First-principles data

SrPd6Si6 (Ibam) was studied in r2SCAN, where its 4d-projected local density of states at the Fermi level per eV per strontium atom equals 0.42, its 4d-projected local density of states at the Fermi level per eV per palladium atom equals 0.18 and its 3p-projected local density of states at the Fermi level per eV per silicon atom equals 0.24.
Within r2SCAN, Zr2MnPt (P4/mmm) is found to have a maximum ρλ over the transport axes of 46.5 ×10⁻¹⁶ Ω m².